DFT results

inverse Heusler Mn2CoGe in F-43m; DFT-PBEsol (remark: doubtful); average volume per atom: 11.3 Å^3/atom
VPbO$_{2}$H in P4/mmm, No. 123; SevenNet-l3i5 (machine-learned potential) (remark: doubtful: it relaxed to a cell whose proportions differ from the given one's by over 8%); average volume per atom: 12.5 Å^3/atom